PET-OMat-S (machine-learned potential) predicts that In$_{2}$Si (Fm$\bar{3}$m, no. 225) (remark: without LO-TO splitting) has a highest optical phonon frequency at Γ of 149 cm-1. PET-OMat-S (machine-learned potential) predicts that HfTi$_{3}$CrC$_{5}$ (R3m, no. 160) (remark: without LO-TO splitting) has a highest optical phonon frequency at Γ of 704 cm-1. PBEsol gives CrPtF$_{6}$ (P$\bar{3}$1c, no. 163) (remark: without LO-TO splitting) a highest optical phonon frequency at Γ of 500 cm-1. PBEsol predicts that LuScCu$_{2}$O$_{2}$Se$_{2}$ (P4mm, no. 99) (remark: without LO-TO splitting) has a highest optical phonon frequency at Γ of 553 cm-1.